Simulation summary

| compound | space group | method | volume [Å³ per atom] |
|---|---|---|---|
| LiBe7Sn8As16 | I-4 | r2SCANh | 22.4 |